First-principles data

At the r2SCAN+rVV10 level, a free-standing (0001) La2O3 slab (hexagonal, P-3m1) comprising 6 cation layers (indexed on a 3.9 × 3.9 × 6.1 Å cell, 2×2 cell, bare, doped with 1 Si for La and 1 N for O per 53 Å² cell, dopants in the second cation layer) (remark: not checked against measurements) shows a solution energy (taking up α-cristobalite and NH3 and giving off hexagonal La2O3 and H2O) of 3.206 eV per Si and a change on doping in the vacuum-level step (face near the dopants minus far face) of 0.40 eV.